crystal; system; functional; remark; result
a-InGaZnO (In:Ga:Zn = 3:1:2); "O atom (bonded to 2 In and 2 Zn; to 2 In and 1 Zn without the defect; 2.86 Å from the defect) at an O vacancy holding one H (charge -1; as H on metal; the missing O was bonded to 1 In, 1 Ga and 2 Zn; nearest metals Ga at 2.0 Å, Zn at 2.1 Å, Zn at 2.1 Å, In at 2.5 Å and Ga at 3.3 Å)"; DFT (r2SCAN); "such values missed their lab check; a learned potential made the glass; it may ionize in a larger cell; metals trap two of the electrons, and in HSE06 such forms are almost never as stable as charge +1"; "oxygen-17 quadrupolar coupling C_Q 2.36 MHz; η (EFG) 0.44"
tetragonal SrTiO₃(001) with SrO termination, initially bare, after uptake of 9.9 HBr/nm²; removal of one surface atom as SrBr2(g), 1.21 nm² cell; r2SCAN+rVV10; "not checked against measurements; a lower structure may exist; a rebuilt layer, which a real surface needn't reach; an upper bound"; removal energy of the most easily removed site found, with surface species providing any ligands 3.29 eV